Calculated properties

Crystal	Symmetry	System	Method	Surface energy γ [J/m^2]
orthorhombic IrRhCa(011)	Imma	-	r2SCAN meta-GGA	1.52
Be4SiAs2Se3	I-4m2	(100) surface	r2SCAN meta-GGA	0.79
KMoOCl5	C2/m	(100) surface	r2SCAN+rVV10	0.11
monoclinic AlBeMgAgTe4(210)	Pc	-	r2SCAN meta-GGA	0.33